Simulation summary

formula  symmetry  system  functional  result
MgGa(CN2)N  P3m1  -  r2SCAN  mh* along the heaviest direction 3.67 m_0; energy separation to the next band at the valence band maximum 0.00 eV; min[E_CB2(k) − E_CB1(k)] for k near the CBM 2.73 eV; minimum splitting between the top two valence bands near the VBM 0.00 eV
ordered K0.6Na0.4I  Immm  -  r²SCAN+rVV10  calculated band gap 4.4 eV
In2W2O7  P-1  -  r²SCAN with independent particles and HSE06's gap  ε∞ (IPA) 5.99; polarization-dependent absorption edge shift 0.14 eV; maximum theoretical power conversion efficiency (PCE) of a solar absorber layer 500 nm thick 25.2 %; α(589 nm) 17.23 per μm
tetragonal BaSnF4  -  -  r²SCAN+rVV10  average electron effective mass 0.66 m_0
LiGa2Al2  I4/mmm  compare: mixture  BEEF-vdW  energy of formation ΔEf at the BEEF-vdW level -0.103 eV atom⁻¹; BEEF-vdW ensemble standard deviation of the formation energy 0.035 eV atom⁻¹; spread of ΔE = E − E(competing-phase mixture) 25 meV atom⁻¹; fraction of ensemble samples in which its formation from the competing phases is energetically favourable 12 %
BeTe  F-43m  -  r²SCAN, averaged at 300 K  average hole effective mass 0.407 m_0
Si3P2S7  C2  -  optB86b-vdW  formation energy -0.4 eV atom⁻¹
CdSiP2  Pna21  -  r2SCAN  ion-clamped dielectric constant 9.50; min. optical phonon freq. (Γ point) 59 cm⁻¹; highest zone-centre vibrational frequency including the LO shift 516 cm⁻¹
NaInSe2  R-3m  -  r²SCAN+rVV10  pressure derivative of the average refractive index (dn/dP) 1.75 10⁻³ per GPa; stress-optical constant C_max 12.07 per TPa; maximum acousto-optical figure of merit n⁶p²/(ρv³) for longitudinal sound waves 12.56 10⁻¹⁵ s³/kg; largest Brillouin scattering figure of merit n⁷p²/ρv 180 10⁻⁹ m² s/kg
BiScO4  I41md  -  HSE06  calculated band gap 1.4 eV
Ca3Lu2Ge3O12 garnet  -  -  r2SCAN  formation energy -2.9 eV atom⁻¹
CuScOS  P4/nmm  -  PBEsol  total magnetic moment per atom 0.0 Bohr magnetons per atom
CsZnBi  P213  -  PBE  crystal density 5.66 g/cc; formation energy ΔEcp relative to the most competing phases 35 meV atom⁻¹; cohesive energy per atom 1.68 eV atom⁻¹
BaPd2As4  I4/mmm  -  the learned potential PET-MAD, at its own relaxed structure and not DFT's  MLIP-relaxed volume 23.74 Å3/atom; formation energy ΔEf with structures relaxed and evaluated by a machine-learned interatomic potential -0.561 eV atom⁻¹; energy relative to competing phases from a machine-learning potential at its own optimized geometries 121 meV atom⁻¹
Ba3HfSb2O9  Cm  no spin  r2SCAN  mean atomic volume 15 Å3/atom
CdCN2  R3m  -  r2SCAN  formation energy 0.1 eV atom⁻¹